Simulation summary

Calculations on a Ge atom occupying a Sn lattice site in Ba2ZnSn (P2_1/m) (sublattice concentration 1/8) with HSE06 hybrid DFT (remark: doubtful: it includes the strain energy of another functional's geometry) yield a substitutional energy of 0.39 eV.
With PET-OMat-S (machine-learned potential), we obtain for a Mo atom occupying a Co lattice site in Ta2Co (I4/mcm) (sublattice concentration 1/8) a substitutional energy of 2.07 eV.
With DFT (PBEsol), we obtain for an Y atom occupying a Th lattice site in ThCuAsO (P4/nmm) (sublattice concentration 1/8) a substitutional energy of 0.37 eV.
With DFT (PBEsol), we obtain for a Sc atom occupying an In lattice site (site 2 of 2) in cadmium indium selenide (Fmm2) (sublattice concentration 1/8) (remark: doubtful: it relaxed to a cell whose proportions differ from the given one's by over 8%) a substitutional energy of -2.00 eV.